{"compound": "H-covered Si(001)-2×1", "system": "reaction BCl3(g) + H* → BCl2* + HCl(g) (exchange with a surface group; the two bonds swap partners) at a surface Si atom, 2.36 nm² cell", "method": "ωB97M-V//r2SCAN+rVV10 with a CCSD(T) cluster correction", "remark": "not checked against measurements", "adsorption energy before reaction (negative if bound) [eV]": -0.31, "reaction energy (from the separated reactants to the separated products) [eV]": 0.49, "reaction energy (from the separated reactants to the adsorbed products, before desorption) [eV]": 0.31, "desorption energy of the gaseous product [eV]": 0.18}
{"compound": "amorphous SiO2 surface bearing 4.1 OH per square nanometer", "system": "etch step (*O)SiCl3 + HF(g) → *OH + SiCl3F(g) (HF breaking the last Si-O back bond; once the site has reacted with 2 HCl), Si center, neighbors before reaction O (1.61 Å), Cl (2.01 Å), Cl (2.03 Å) and Cl (2.04 Å), scission of the 1.61 Å bond, 1.45 nm² cell", "method": "RPBE//r2SCAN+rVV10", "remark": "not checked against measurements; one patch of a glass that a learned potential made; one site of one small amorphous model; the surface is metastable, as it has a lower form", "adsorption energy before reaction (negative if bound) [eV]": -0.30, "reaction energy (from the separated reactants to the separated products) [eV]": -0.52, "reaction energy (from the separated reactants to the separated products, at the best site found) [eV]": -0.60, "reaction energy (from the separated reactants to the adsorbed products, before desorption) [eV]": -0.36}